Computed values

Compound & Symmetry & Case & Method & Remark & Result & experiment \\
\hline
monoclinic Ge$_{2}$S$_{3}$Sb$_{6}$SnTe$_{9}$ & Cm, No. 8 & neutral tellurium-on-antimony antisite defect (Te$_\text{Sb}$) (site 2 of 4), vs. pure elements, 42 atoms/cell & r2SCAN & doubtful: it includes the strain energy of another functional's geometry & defect formation energy 1.2 eV & - \\
monoclinic N$_{3}$Sc$_{2}$Y & C2/m, No. 12 & (010) surface, 14.8 Å thick layer & RPBE & - & electron affinity (EA) 2.1 eV & - \\
TiTaNb2N4 & P3m1 & Bi substituting for Ta, 1 in 4 & LDA & - & DOS near E$_{F}$ (about ±0.4 eV) 0.330 states/eV per atom & - \\
InAlN2 & P3m1 & - & PBE & - & length of lattice vector a 3.337 Å; cell parameter along the c axis 5.507 Å & - \\
orthorhombic O$_{2}$SZn$_{3}$ & Cmc2$_{1}$, No. 36 & (110) surface, 5.1 Å thick layer & PBEsol & - & surface formation energy 0.7 J m⁻² & - \\
Ga4SbAs3 & P-43m & - & PBEsol & - & G$_{H}$ 38.49 GPa; aggregate Young's modulus Y (VRH) 96.12 GPa; E$_{mix}$ (ref. GaAs and GaSb, both F$\bar{4}$3m) 25.11 meV/atom; polycrystalline Poisson's ratio ν (Hill average) 0.249; theoretical Vickers hardness (H$_{v}$, empirical model) 5.811 GPa; longitudinal wave velocity of the polycrystalline aggregate 4.624 km/s & - \\
wurtzite AlN & P6$_{3}$mc, No. 186 & (11$\bar{2}$0) surface, 7.8 Å thick layer & HSE06@PBE & - & ionization potential 6.6 eV & AlN (P63mc): ionisation energy 9.5 eV (air-exposed epitaxial film, unchanged after sputter and anneal, synchrotron ARUPS) \\
PdCu2O4 & C2/c & neutral Pd vacancy, 28-atom cell & PBEsol & doubtful & total magnetic moment per cell 0.400 μ_B; largest single-site spin moment (m$_{max}$) 0.050 μ_B & - \\
monoclinic Hg$_{4}$Te$_{5}$Zn & Cm, No. 8 & neutral tellurium vacancy (V$_\text{Te}$) (site 3 of 5), 30-atom simulation cell & PBEsol & - & mean radial displacement of the defect's first coordination shell (positive outward) -0.188 Å; maximum host-atom displacement Δr$_{max}$ 2.369 Å & - \\
Al3PAsSb & P3m1 & - & r2SCAN & - & length of lattice vector a 4.081 Å; cell parameter along the c axis 10.04 Å & - \\
monoclinic O$_{2}$Zr & - & (010) surface, 10.5 Å thick layer & rigid-ion Morse (force field) & - & surface formation energy 3.9 J m⁻² & O2Zr (monoclinic, P21/c): mean surface energy 2.9 J/m² (surface enthalpy, hydrated surface, averaged over facets, calorimetry on nanoparticles) \\
rhombohedral Al$_{5}$AsSb$_{4}$ & R3m, No. 160 & (11$\bar{2}$0) surface, 4.3 Å thick layer & PBEsol & - & electron affinity (EA) 3.8 eV & - \\
monoclinic AlB$_{2}$Ga$_{3}$P$_{6}$ & Pm, No. 6 & - & SevenNet-0+D3(BJ) (machine-learned potential) & - & cell volume per atom 17 Å³/atom & - \\
γ-BrCu & F$\bar{4}$3m, No. 216 & (110) surface, 12.1 Å thick layer & PBE+D3 & doubtful: it includes the strain energy of another functional's geometry & surface formation energy 0.3 J m⁻² & - \\
rhombohedral AlAsGaSb & R3m, No. 160 & - & PBEsol & doubtful & G$_{H}$ 30.16 GPa; aggregate Young's modulus Y (VRH) 77.17 GPa; elastic stiffness coefficient c$_{11}$ 98.61 GPa; elastic stiffness coefficient c$_{12}$ 40.77 GPa; elastic stiffness coefficient c$_{13}$ 31.71 GPa; elastic stiffness coefficient c$_{33}$ 119.6 GPa & - \\
monoclinic CdO$_{7}$Zn$_{6}$ & C2/m, No. 12 & neutral zinc vacancy (V$_\text{Zn}$) (site 2 of 3), vs. pure elements, 42 atoms/cell & PBE & - & defect formation energy 3.7 eV & - \\
NbAs2 & C2/m & (100) surface, 4.1 Å film & revPBE & - & electron work function 4.9 eV & - \\
rhombohedral PtTe & R$\bar{3}$m, No. 166 & freestanding sheet, 1 ML & r2SCAN & - & DOS near E$_{F}$ (about ±0.2 eV) 0.512 states/eV per atom & - \\
ζ′-Au$_{5}$Sn & - & neutral gold vacancy (V$_\text{Au}$) (next to 9 Au and 3 Sn), 24-atom simulation cell & r2SCAN & - & DOS near E$_{F}$ (about ±0.4 eV) 0.279 states/eV per atom & - \\
monoclinic HfO$_{2}$ & P2$_{1}$/c, No. 14 & (001) surface, 10.5 Å thick layer & PBEsol & doubtful: it includes the strain energy of another functional's geometry & surface formation energy 1.6 J m⁻² & - \\
rhombohedral Al$_{2}$Ga$_{2}$InSb$_{5}$ & R3m, No. 160 & - & PET-OMat-S+D3(BJ) (machine-learned potential) & - & G$_{H}$ 25.72 GPa; aggregate Young's modulus Y (VRH) 65.77 GPa; elastic stiffness coefficient c$_{11}$ 87.97 GPa; elastic stiffness coefficient c$_{12}$ 32.68 GPa; elastic stiffness coefficient c$_{13}$ 26.85 GPa; elastic stiffness coefficient c$_{33}$ 97.39 GPa & - \\
trigonal AuGaTe$_{2}$ & P3m1, No. 156 & (11$\bar{2}$0) surface, 8.8 Å thick layer & optB88-vdW & - & electron affinity (EA) 4.3 eV & - \\
trigonal CdS$_{2}$Se$_{2}$Zn$_{3}$ & P3m1, No. 156 & (11$\bar{2}$0) surface, 10.0 Å thick layer & r2SCAN & doubtful: it includes the strain energy of another functional's geometry & surface formation energy 0.3 J m⁻² & - \\
rhombohedral AlCu & R$\bar{3}$m, No. 166 & gallium on the aluminum site (Ga$_\text{Al}$), 1 out of 16 & PBE+D3 & - & DOS near E$_{F}$ (about ±0.4 eV) 0.314 states/eV per atom & - \\